* amorphous form of InGaZnO₄, In atom (bonded to 4 O; to 5 O without the defect; 3.93 Å from the defect) at interstitial H (charge -1; as a hydroxyl; nearest metals Ga at 2.3 Å, Ga at 2.4 Å, Zn at 2.4 Å, In at 2.6 Å and Zn at 2.7 Å): r²SCAN (remark: such values missed their lab check, which had only other elements; a learned potential made the glass; it may ionize in a larger cell; metals trap two of the electrons, and in HSE06 such forms are almost never as stable as charge +1; includes a lasting rearrangement of the glass; the sign means little, as η is near 1) indium-115 quadrupolar coupling C_Q -44 MHz, EFG asymmetry parameter η 0.92